1. CuW2O6 (Pmma): r²SCAN average volume per atom 13.4 Å3/atom
2. Co4Sn5 (C2/m): r²SCAN average volume per atom 24.6 Å3/atom
3. CsBAsO4F (P213): HSEsol average volume per atom 15.4 Å3/atom
4. LiLa2In3 (P6/mmm): r²SCAN average volume per atom 27.9 Å3/atom